Simulation summary

fluorinated wurtzite ZnO(10-10), with 11.9 F per nm², surface Zn atom (bonded to O and 2 F, and to N of the adsorbate; 0.1 Å below the adsorbate-free surface's top heavy atom) beside intact adsorbed SiMe3(NMe2), coverage 0.75 per nm² / HSE06 ΔSCF on r²SCAN+rVV10 geometries (remark: its lab check passed, but had no case like this; the surface is metastable, as it has a lower form; its calibration, in a metal, may not carry over; a bond of the surface opens) / Zn 2p3/2 BE (vs. E_vac of the adsorbate-free surface, one-point calibration to experiment): 1028.74 eV